Calculated properties

Compound; Space group; System; Functional; Result
chalcopyrite LiInS2; I-42d; Cd on In's site; the study of a defect (r2SCAN+rVV10, against HSE06's band edges); defect formation energy E_f (EF at midgap, most favorable chemical potentials) 0.46 eV
CsZr4Si4Te4; Cmmm, No. 65; -; r2SCAN; formation energy -0.98 eV atom⁻¹
InGaO2; R-3m, No. 166; -; r2SCAN; "specific surface energy of the easiest face in its most favourable termination 0.42 J m⁻²; electron work function for the energetically most favorable surface orientation and termination 3.03 eV"
Co2NbAl; Cmcm; -; r2SCAN; "ρ 7.49 g/cm³; formation energy with respect to competing phases 103 meV per atom; energy of cohesion 5.22 eV atom⁻¹; density of states at the Fermi level 0.34 per eV per atom"
Ca8Ni15O21(BO5)(O2)7; P1, No. 1; -; r2SCAN+U; formation energy -1.39 eV atom⁻¹
(As4S5)(S8)3; P1, No. 1; -; r2SCAN+D4; bulk modulus K 8 GPa
Ti5N6; Cmme, No. 67; -; PBEsol; "modulus of rigidity (G) 164 GPa; modulus of elasticity 403 GPa"
HfTiRh2; I4/mmm, No. 139; (100) slab; r2SCAN; γ_surf 1.77 J m⁻²
SrLaAlGeO6; F-43m, No. 216; -; HSE06; "calculated minimum direct energy gap 5.22 eV; calculated Eg (with SOC) 5.21 eV"
HfCr2; Fd-3m, No. 227; (311) slab; r2SCAN; γ_surf 2.16 J m⁻²
Li2PtSn; F-43m, No. 216; -; r2SCAN; "modulus of rigidity (G) 33 GPa; modulus of elasticity 87 GPa"
AlSn2I3Cl4; P-3, No. 147; -; HSE06+D3; formation energy -1.01 eV atom⁻¹